[r2SCAN] Cs₄CdBi₂ (space group R3̄m): bulk modulus B_0 = 9 GPa
[r2SCAN+rVV10] Cs2AgVSe4 (space group Ibam): bulk modulus B_0 = 19 GPa
[r2SCAN] Cu₃Si₂ (space group R3̄m): bulk modulus B_0 = 141 GPa
[r2SCAN] Zr₆C₂ON₂ (space group C2/m): bulk modulus B_0 = 206 GPa
[r2SCAN+rVV10] vacancy-ordered double perovskite cesium hexachlorotellurate (space group Fm3̄m): bulk modulus B_0 = 15 GPa
[r2SCAN+U] LaCuO₃ (space group C2/m): bulk modulus B_0 = 121 GPa
[r2SCAN+U] Mn6Ti5Ge7O30 (space group P-1): bulk modulus B_0 = 132 GPa
[r2SCAN] K4Ba2Y2Se6IBr (space group Pm): bulk modulus B_0 = 27 GPa
[r2SCAN+rVV10] Li₃Ti₄Pt₄In₃Sn (space group R3m): bulk modulus B_0 = 141 GPa
[r2SCAN+rVV10] Sr₁₅LaBi₁₂Br₄ (space group C222₁): bulk modulus B_0 = 32 GPa
[r2SCAN] ScMn₂Pd₉ (space group P4/mmm): bulk modulus B_0 = 161 GPa
[r2SCAN+rVV10] Li2Be5P4 (space group P-42m): bulk modulus B_0 = 78 GPa
[r2SCAN] Ca₂NiCuH₆ (space group Fm3̄m): bulk modulus B_0 = 90 GPa
[r2SCAN] Mn5FeAs2Se2 (space group P4mm): bulk modulus B_0 = 27 GPa
[r2SCAN] TaNb3N4 (space group P-6m2): bulk modulus B_0 = 339 GPa
[r2SCAN] La₅Rh₃ (space group I4̄): bulk modulus B_0 = 49 GPa
[r2SCAN] TbFe₄As₃ (space group C2/m): bulk modulus B_0 = 90 GPa
[r2SCAN+rVV10] Sc₂CuZn (space group Fm3̄m): bulk modulus B_0 = 91 GPa
[r2SCAN] Mo₃C₂ (space group R3̄c): bulk modulus B_0 = 312 GPa
[r2SCAN] Na2TaNbO4 (space group P-3m1): bulk modulus B_0 = 167 GPa
[r2SCAN+rVV10] nitrosonium hexafluoroarsenate (space group I2₁3): bulk modulus B_0 = 28 GPa
[r2SCAN+U] Ba₁₀AgAuV₆O₂₄ (space group P3̄): bulk modulus B_0 = 58 GPa
[r2SCAN+rVV10] InSb2O6 (space group P-31m): bulk modulus B_0 = 145 GPa
[r2SCAN] HfZr₂GeO₈ (space group I4̄2m): bulk modulus B_0 = 224 GPa
[r2SCAN] Al₁₀Si₂O₁₉ (space group Pm): bulk modulus B_0 = 125 GPa [measured: Al5SiO9.5 (alloy, mullite, Pbam): bulk modulus = 171 GPa (single crystal, 298 K, derived from single-crystal elastic constants, Brillouin spectroscopy)]
[r2SCAN+U] Co2V2O7 (space group P21/c): bulk modulus B_0 = 109 GPa
[r2SCAN] orthorhombic iridium monosilicide: bulk modulus B_0 = 227 GPa
[r2SCAN] PaCoGe (space group Pnma): bulk modulus B_0 = 119 GPa
[r2SCAN] Co₃PtGa₄ (space group P4/mmm): bulk modulus B_0 = 183 GPa
[r2SCAN] Ba₄Ta₆O₁₉ (space group I23): bulk modulus B_0 = 91 GPa
[r2SCAN] YMg₄Zr₃ (space group Im3̄m): bulk modulus B_0 = 64 GPa
[r2SCAN] ZnBe₅O₆ (space group P31m): bulk modulus B_0 = 209 GPa